First-principles data

Formula; Space group; System; Functional; Remark; Result
CCCC* → CCC* + C* on Al-terminated RuAl(100); -; -; optB88-vdW//rev-vdW-DF2; the same calculation in rev-vdW-DF2 missed its lab check; activation energy from the adsorbed reactant 1.91 eV
bond scission of adsorbed CH2C(O)CHCHC(CC)CC that gives CH2C(O)CHCC(CC)CC* and H* on ruthenium (10-11); -; -; harmonic transition-state theory on rev-vdW-DF2; this method missed its lab check on barriers; "log10 kf(200 °C) in s⁻¹ 5.0; log10 kf(300 °C) in s⁻¹ 6.5; log10 kf(400 °C) in s⁻¹ 7.6; log10 of the backward rate constant in site⁻¹ s⁻¹ at 300 °C and unit coverages 5.7"
SiClN(CH3)2 adsorbed on Si-terminated Mo3Si(110); -; -; rev-vdW-DF2; this method missed its lab check; formation energy against CH4(g), NH3(g), SiH4(g), HCl(g) and H2(g) -0.86 eV
a free-standing (011) film of 8 cation layers cut from polar orthorhombic (Pca21) HfO2; -; polar axis c, with 1 NH3 taken up on each face per 37 Å² cell; r²SCAN on r²SCAN+rVV10 geometries; "not checked against measurements; includes the effect of the field from its faces' net charge; it may have no barrier to the lower form; only metastable"; "slab energy in excess of the bulk crystal and free NH3 at 0 K, divided by the total area of both surfaces 1.305 J/m2; energy measured from the monoclinic (P21/c) bulk and a reservoir of free NH3 at 0 K 439.9 meV per cation"
B1-phase GaN with Sc occupying 29.2% of cation sites; -; stress-free, one quasi-random Ga34Sc14N48 cell; r²SCAN+rVV10; -; "Ga effective coordination number 5.9; average bond length lav of Ga 2.128 Å; Sc effective coordination number 5.9; average bond length lav of Sc 2.193 Å; N effective coordination number 5.9; average bond length lav of N 2.145 Å"
the reaction cyclo[CCCHCHCH]* → CHCHCHCC* on Mo(111); -; -; rev-vdW-DF2; not checked against measurements; ΔEr (each adsorbed species calculated separately) -0.28 eV
low-density amorphous InGaZnO4 (5.24 g/cm³); -; "O atom (neighbours Ga at 1.84 Å (which has 4 O), Ga at 1.85 Å (4 O), In at 2.16 Å (5 O); 2.94 Å from the defect) at an O vacancy (charge 0; the missing O was bonded to 2 Ga and 1 Zn; nearest metals Zn at 1.4 Å, Ga at 1.7 Å, Ga at 2.8 Å, Ga at 3.6 Å and In at 3.7 Å), 1 eV broadening, energy scale calibrated to ZnO's measured peak"; r²SCAN with a full core hole; "not checked against measurements; a learned potential made the glass"; "cross section at the 1st of 2 maxima in the O K-edge NEXAFS spectrum 1.01 Mb; σ_peak (O K-edge, 2nd of 2 peaks) 0.96 Mb"
GaSb; No. 216; γ-line for a rigid shift of 1/6[11-2] on the (111) plane, in the glide set, with 2×10²⁰ free holes per cm³; PBEsol on r²SCAN geometries; not checked against measurements; "unstable stacking energy, atoms relaxed only perpendicular to the fault plane 1020 mJ/m²; generalised stacking fault energy at complete slip, with relaxation restricted to the normal direction 43.3 mJ/m²"
bond scission of adsorbed CH3C(N)N that gives CH3CN* and N* on cobalt (0001); -; -; rev-vdW-DF2; the program warned about an electronic state; "breaking C-N bond distance at the TS 1.96 Å; absolute value of the transition-state imaginary frequency, frozen slab 399 cm^-1; total net Bader charge of the adsorbed species in the TS geometry -1.22 e; E_ZPE(TS) − E_ZPE(IS) -0.06 eV"
dehydrated amorphous SiO2 with strained, exposed Si sites and 1.4 free OH/nm²; -; "N atom (in C9H24N3Zr; bonded to 2 C and Zr, and to Si of the surface) of reacted Zr(NEtMe)4 (split into C9H24N3Zr (on O and Si) and C3H8N (on Si)), coverage 0.69 per nm²"; HSE06 ΔSCF on r²SCAN+rVV10 geometries; "its lab check passed, but had no case like this; one small patch, and a learned potential made the glass; the surface is metastable, as it has a lower form; other products may be lower"; N 1s binding energy (referenced to the vacuum level of the adsorbate-free surface, calibrated to one measured line) 404.77 eV
the gas-phase protolysis Ga(C2H5)3 + CH3OH → Ga(C2H5)2(CH3O) + C2H6; -; -; r²SCAN-D4//ωB97X-D3(BJ); -; 298 K reaction enthalpy -99.9 kJ/mol
CCO/Ir(111) adsorption system; -; -; optB88-vdW//rev-vdW-DF2; the same calculation in rev-vdW-DF2 missed its lab check; formation energy w.r.t. CH4(g) + H2O(g) + H2(g) 2.69 eV
substitutional P atom in the top layer of W(100); -; -; rev-vdW-DF2; "this method missed its lab check on pure metals; metastable, as the impurity lies lower away from the site"; "ΔE for host + PH3(g) → host with P in place of one W + 3/2 H2(g) + W(s) -2.24 eV; energy of segregation from the corresponding site 4.6 Å deep to this site (negative if favorable) -3.65 eV"
amorphous In-Ga oxide (In:Ga = 3:1); -; O atom (bonded to 4 In at 2.07 to 2.30 Å), defect-free, quenched sample 1; r2SCAN; "such values missed their lab check; a learned potential made the glass"; "¹⁷O quadrupolar coupling constant C_Q 3.27 MHz; asymmetry parameter η of the electric field gradient tensor 0.48"
aqueous cleavage of the Si-Si bond of SiF-Si across the dimer of a nine-atom cage cut from Si(100) and capped with H (a cluster model of silicon) by HF; -; 3 further explicit waters, etchant at 1 mol/L, associative path; ωB97M-V/SMD//B3LYP-D4; this method missed its lab check; electronic energy of the product complex relative to the isolated reactants -126.0 kJ/mol
cubic SrTiO3; No. 221; copper interstitial (Cu_i); r2SCAN; "the spin is unsure; a lower state may be missing"; "no. of unpaired e⁻ (charge +3) 0.0; no. of unpaired e⁻ (charge +2) 1; no. of unpaired e⁻ (charge +1) 0.0; Cu local moment for q = +2 (PAW sphere) 0.52 μB"